DFT results

r2SCAN+U gives CoCa₅O₆(131) surface in C2/m, no. 12 (CoCa5O6-terminated, with CoCa5O6 beneath) a calculated surface electronic gap of 3.05 eV.

CCSD(T) embedded in RPA+ predicts that zinc diffusing interstitially in disilicon dinitride oxide (orthorhombic, neutral charge state) (remark: this method missed its lab check) has a migration energy Em parallel to [0 0 1] of 0.47 eV.

r2SCAN with HSE06 band edges gives a S_N center in LaCN₂Cl in P2₁/m, no. 11 (2e site (0.12, 0.25, 0.88)) a full width at half maximum of the emission band at room temperature for hole capture at charge -1 of 0.72 eV.

r2SCAN with HSE06 band edges gives a Mo_V center in VCa₂O₄Cl in Pbcm, no. 57 a N_unpaired (q = +1) of 0.00, a N_unpaired (q = 0) of 1 and a N_unpaired (q = -1) of 0.00.

r2SCAN+rVV10 with HSE06 band edges gives a Ni_Al center in AlCdSbS in R3m, no. 160 (at the allowed chemical potentials that minimize its formation energy) a formation energy ΔEf with the Fermi level at the center of the bandgap of 2.79 eV.

r2SCAN+rVV10 gives Bi₂Se(011̄2) surface in P3̄m1, no. 164 (Bi-terminated, with Bi and Bi beneath) a WF of 4.02 eV.

HSE06 hybrid DFT predicts that In₂Cu₂SeS₃(110) surface in C2, no. 5 (Cu-terminated, with S beneath, from the bulk band edges) has an ionisation energy of 5.93 eV.

r2SCAN meta-GGA gives the (0001) surface of BaBi2O6 in P-31m (ending in half a plane of Ba over 3 O) an outward relaxation of surface Ba atoms relative to the slab center of -0.49 Å.

r2SCAN with HSE06 band edges gives a Mo_Sc center in scandium(III) molybdate in Pbcn, no. 60 (remark: further charges may be stable) a transition level ε(2+/3+) measured from the VBM of 1.85 eV, a transition level ε(2+/3+) measured down from the CBM of 3.30 eV, a transition level ε(+/2+) measured from the VBM of 2.47 eV, a transition level ε(+/2+) measured down from the CBM of 2.67 eV, a transition level ε(0/+) measured from the VBM of 3.17 eV and a transition level ε(0/+) measured down from the CBM of 1.97 eV.

r2SCAN+rVV10 gives ZrSeS₂(102) surface in P2₁/m, no. 11 (terminated by half a plane of S, with Se, half a plane of S and Zr beneath) a surface energy of 0.35 J m⁻².

r2SCAN meta-GGA gives CuPdLa₂(001) surface in Amm2, no. 38 (La-terminated, with Pd beneath) a WF of 2.70 eV.

r2SCAN meta-GGA gives Cu₉O₂₀P₄H₂(011̄) surface in P1̄, no. 2 (O-terminated, with Cu beneath) a height of occupied surface states above the valence-band maximum (VBM) of 0.10 eV, an offset of the empty surface band minimum below the bulk CBM of 0.65 eV and a tensile surface stress τ averaged over in-plane directions of 1.1 N/m.

RPA+ on r2SCAN's orbitals gives boron diffusing interstitially in carborundum (4H, 1+ charge state) (remark: this method missed its lab check) an Em in the (0 0 1) plane of 0.88 eV.

DD-RSH-CAM gives interstitial H in Li7NbO6 in R3 (remark: The perfect crystal gains by a distortion that a defect or a carrier set off in another calculation, so it is probably unstable at 0 K, and these numbers are for the undistorted form) a transition level ε(0/+) measured from the VBM of 5.13 eV, a transition level ε(0/+) measured down from the CBM of 2.14 eV, a transition level ε(-/0) measured from the VBM of 6.03 eV and a transition level ε(-/0) measured down from the CBM of 1.24 eV.

r2SCAN meta-GGA gives the (111) surface of In2Ti2O7 in C2/m (ending in O over O and In, from the bulk band edges) an electron affinity of 3.40 eV.

r2SCAN meta-GGA predicts that a random substitutional alloy of FePt₀.₅Pd₀.₅ in P4/mmm, no. 123 has an average magnitude of the local Fe spin moment (atomic spheres) of 3.29 Bohr magnetons, an average magnitude of the local Pd spin moment (atomic spheres) of 0.39 Bohr magnetons and an average magnitude of the local Pt spin moment (atomic spheres) of 0.44 Bohr magnetons.